First-principles data

| Formula | Symmetry | Case | Method | Remark | Result |
|---|---|---|---|---|---|
| gas-phase ion-pair formation e⁻ + SiF2(NHtBu) → SiF2⁻ + NHtBu⁺ (rearranged) + e⁻ | - | - | ωB97M-V//ωB97X-D3(BJ) | not checked against measurements | minimum energy thermochemically required for the reaction at 0 K 6.87 eV |
| intermediate in the addition reaction MoOCl4 + BCl3 → Mo(BCl2O)Cl5 in the gas phase | - | singlet state, old and new bonds both present | ωB97M-V//ωB97X-D3(BJ) | not checked against measurements | enthalpy relative to the separated reactants at 298 K 44.1 kJ/mol |
| Fe substituting for Ti at the 180° domain wall on (100) in tetragonal BaTiO3 | - | a and b locked to those of SrTiO3, defect with q = -1 at (0.5, 0.5, 0.5) (non-polar parent cell, fractional), A_wall = 65 Å² per defect | r2SCAN on r2SCAN+rVV10 geometries | not checked against measurements; uncorrected for its images' field, which can attract the wall | defect–domain-wall binding energy (positive = attractive) 0.010 eV; absolute energy difference between the two domains 0.000 eV |
| hexagonal In2Sr | P6_3/mmc | structure optimized with r2SCAN | HSE06 + Boltzmann transport with a constant mean free path | the same calculation in r2SCAN missed its lab check; the mean Hall coefficient's sign depends on the scattering that is assumed; may not be converged; so anisotropic that a polycrystal's value can lie far from the mean | normal Hall coefficient at 295 K (low field along a, negative for n-type conduction) -15.9 ×10⁻¹⁰ m³/C; low-field ordinary Hall coeff. (295 K, B ∥ c, n-type negative) -43.0 ×10⁻¹⁰ m³/C; orientationally averaged weak-field ordinary Hall coefficient at 295 K -24.9 ×10⁻¹⁰ m³/C |
| gaseous SiOF | - | name: fluorooxosilicon | binary-encounter-Bethe (BEB) theory on Hartree-Fock orbitals with an ωB97M-V threshold | not checked against measurements | kiz (Maxwellian, Te = 2 eV) 5.5e-17 m³/s; kiz (Maxwellian, Te = 3 eV) 5.7e-16 m³/s; kiz (Maxwellian, Te = 5 eV) 4.5e-15 m³/s; kiz (Maxwellian, Te = 10 eV) 2.7e-14 m³/s |
| amorphous Mo72N18O10 | - | melt-quenched | GGA-PBEsol | a learned potential made the glass | D(EF) 0.62 states/(eV atom) |
| beta-gallia | - | manganese substituting for gallium (Mn_Ga), at the 4i position with 6 O nearest neighbours at 2.00 Å on average | HSE06 hybrid DFT | less sure for a partly filled d or f shell; the host's gap may be too narrow; this method missed its lab check | (+/0) thermodynamic transition level above the valence band edge 2.14 eV; (+/0) thermodynamic transition level below the conduction band edge 2.08 eV; (0/-) thermodynamic transition level above the valence band edge 3.39 eV; (0/-) thermodynamic transition level below the conduction band edge 0.83 eV |
| gas-phase reaction BH2OH → BH2O + H | - | - | a collision-limit estimate on ωB97M-V//PBE0-D3(BJ) with Lindemann falloff | not checked against measurements | log10 of the upper-bound first-order rate constant (s⁻¹) at 300 °C under 100 Pa of N2 -24.1 |
| NH2 adsorbed on aminated monoclinic HfO2(001), with 3.8 bridging NH2 and 3.8 bridging OH per nm² | - | coverage 0.95 per nm², intact | ωB97M-V//r2SCAN+rVV10 | not checked against measurements; the surface is metastable, as it has a lower form | ΔE_ads (negative means binding) -0.85 eV |
| a 6-atom Sn cluster on α-cristobalite SiO2(101) with 4.9 F per nm² | - | unreacted with the surface | GGA-PBEsol | the same calculation in r2SCAN+rVV10 missed its lab check; the flat form isn't level | energy of the heaped or upright form less the flat-lying form -1.66 eV |
| InGaZnO4 (amorphous, low density, 5.24 g/cm³) | - | O atom (bonded to 1 In and 2 Ga; 2.70 Å from the defect) at an O vacancy holding one H (charge +1; as H on metal; the missing O was bonded to 2 Ga and 1 Zn; nearest metals Ga at 1.9 Å, Zn at 2.7 Å, Ga at 3.1 Å, Zn at 3.2 Å and Ga at 3.3 Å) | r2SCAN meta-GGA | not checked against measurements; a learned potential made the glass; without the cell's charged background, about 0.2 eV higher per unit of positive charge; with the core hole its sign may differ | initial-state contribution to the O 1s binding energy shift from the average over O atoms in the defect-free film 0.50 eV; O 1s BE shift (initial state only, same atom, defective minus pristine) 0.07 eV |
| hydroxylated monoclinic ZrO2(-111), with 4.5 bridging OH per nm² | - | reaction O-H* + MoOF4 → O-MoF4(OH)*, 1.33 nm² cell | optB88-vdW//r2SCAN+rVV10 | r2SCAN+rVV10 missed its lab check on barriers; includes a rearrangement of the surface; other bonds change too | activation energy Ea referenced to the adsorbed state 1.55 eV |
| an O vacancy in amorphous In-Ga-Zn oxide (In:Ga:Zn = 3:1:2) | - | 168-atom sample no. 6 | HISS | a learned potential made the glass; not checked against measurements; the highest saddle's energy is only estimated; corrected for the glass's own relaxation; a lower path may be missing | macroscopic migration barrier, highest saddle on the easiest long-range path minus deepest-site energy, q = +2 1.62 eV |
| InMe3 adsorbed on Si(111), with one CH3 on each top Si atom | - | intact molecule, surface coverage 0.87 nm^-2 | r2SCAN+rVV10 | - | Q_Bader(adsorbate), net -0.02 e; adsorption-induced vacuum level shift 0.19 eV |
| hexagonal SnRhY | P-62m | structure optimized with r2SCAN | r2SCAN meta-GGA | - | (ρ₀λ)_a, constant mean free path 28.0 ×10⁻¹⁶ Ω m²; (ρ₀λ)_c, constant mean free path 13.1 ×10⁻¹⁶ Ω m²; resistivity times electron mean free path (same λ for all states, from the directional mean of the conductivity) 20.3 ×10⁻¹⁶ Ω m² |
| amorphous Al2O3 with 7.2 OH per nm² | - | reaction MoCp2H2 → MoH(C5H5)2* + H* (MoCp2H2 = bis(cyclopentadienyl)dihydridomolybdenum), 1.11 nm² cell | r2SCAN+rVV10 | not checked against measurements; one patch of a glass that a learned potential made; the slab has a lower form | ΔE_rxn (separated reactants → adsorbed products) 0.74 eV |